DFT results

The (11$\bar{2}$0) surface plane of AgCoO$_{2}$ in R$\bar{3}$m, #166 (4.3 Å slab) was studied in DFT-PBEsol, where its work function equals 4.63 eV.

The (0001) surface plane of ScInO$_{3}$ in R$\bar{3}$, #148 (18.9 Å slab) was studied in RPBE (remark: doubtful: it includes the strain energy of another functional's geometry), where its surface energy equals 1.12 J/m2.

Within optB86b-vdW, the (001) surface plane of wolframite InTaO$_{4}$ in P2/c, #13 (10.3 Å slab) (remark: doubtful: it includes the strain energy of another functional's geometry) is found to have a surface energy of 1.61 J/m2.

Within DFT-PBE, Mg$_{3}$SSe$_{2}$ in P3m1, #156 is found to have a calculated smallest direct gap of 2.589 eV.

The (010) surface of Na2MnCl4 in Pbam (18.1 Å film) was studied in DFT-PBE, where its surface energy equals 0.22 J/m2.

Within DFT-PBE, the (001) surface plane of Li$_{2}$MnCoAs$_{2}$ in P$\bar{4}$m2, #115 (18.7 Å slab) (remark: doubtful) is found to have a magnetic moment of 0.23 μB/atom.

Within PW91, ordered Ge$_{1.5}$Sn$_{0.5}$SiN$_{4}$ in Pm, #6 (remark: doubtful: it includes the strain energy of another functional's geometry) is found to have a formation energy of -0.30 eV/atom.

Within PET-OMat-S+D3(BJ) (machine-learned potential), HfZrSnSe6 in P312 is found to have an elastic constant C44 of 14.22 GPa and a Poisson's ratio (Hill average) of 0.260.

Within DFT-PBEsol, the (10$\bar{1}$0) surface plane of wurtzite BP (13.8 Å slab) is found to have an ionization potential of 4.92 eV.

The (101) surface plane of CuO in P4$_{2}$/mmc, #131 (10.1 Å slab) was studied in DFT-PBEsol, where its surface energy equals 0.76 J/m2.

Within r2SCAN+D4, a nanosheet of H$_{5}$As$_{3}$O$_{10}$ in P$\bar{1}$, #2 (1L nanosheet) is found to have an ionization potential of 8.16 eV.

AgCu$_{8}$N$_{3}$ in Cmmm, #65 was studied in DFT-PBEsol, where its lattice constant a equals 5.300 Å, its lattice constant b equals 15.88 Å and its lattice constant c equals 3.993 Å.

The point defect B$_{\mathrm{Si}}$ in α-cristobalite SiO$_{2}$ in P4$_{1}$2$_{1}$2, #92 (12.5% B doping) was studied in DFT (LDA), where its lattice constant a equals 4.869 Å, its lattice constant c equals 6.676 Å, its mean distance from the doped site to its 4 nearest neighbours equals 1.446 Å and its change in volume per atom equals -6.070 %.

In the lab, SnS2 (P-3m1) shows an ionisation energy of 6.44 eV (single crystal, 300 K, slight surface contamination, possible band bending, XPS). A nanosheet of 4H-SnS$_{2}$ (1L nanosheet) was studied in DFT-HSE06, where its ionization potential equals 7.38 eV.

TeSe$_{5}$ in P1, #1 was studied in PBE+D3 (remark: doubtful: it includes the strain energy of another functional's geometry), where its energy of mixing from Te and Se in the P3121 structure equals -2.979 meV/atom.

Experiment gives bulk RuTi (B2, Pm-3m) a band gap of 0 eV (a metal, no gap). The (110) surface plane of B2 RuTi (10.8 Å slab) was studied in DFT-PBEsol, where its calculated band gap equals 0.00 eV.

The (110) surface plane of rock-salt LiCl (3.6 Å slab) was studied in DFT-r2SCAN, where its electron affinity equals 1.32 eV.

A nanosheet of GeTiO$_{3}$ in R$\bar{3}$, #148 (2-layer slab) was studied in DFT (LDA) (remark: doubtful: the cells may differ in a second way, such as a distortion that only some of them made, so their differences needn't come from the stated change), where its electron affinity equals 4.33 eV.

Within vdW-DF-cx, the (0001) surface plane of CrSi2-type TaGe$_{2}$ (13.6 Å slab) is found to have a work function of 4.54 eV.

NaH in Fm$\bar{3}$m, #225 was studied in rev-vdW-DF2, where its shear modulus (Hill average) equals 25.00 GPa, its Young's modulus (Hill average) equals 57.95 GPa, its elastic constant C11 equals 58.40 GPa, its elastic constant C12 equals 13.27 GPa, its elastic constant C44 equals 26.77 GPa and its Poisson's ratio (Hill average) equals 0.159.

Within DFT-PBE, Cd2AsBr in P3m1 (remark: doubtful: it includes the strain energy of another functional's geometry) is found to have a formation energy of -0.35 eV/atom.

Within DFT-PBEsol, Ba2SrCaNb4O12 in I4/mmm is found to have a volume of 13.2 Å³/atom.

Within DFT-r2SCAN, HfRhSi in P$\bar{6}$2m, #189 is found to have a volume of 15.7 Å³/atom.

The (11$\bar{2}$0) surface plane of Ga$_{3}$SbAs$_{2}$ in P3m1, #156 (10.4 Å slab) was studied in DFT-PBE, where its electron affinity equals 4.06 eV.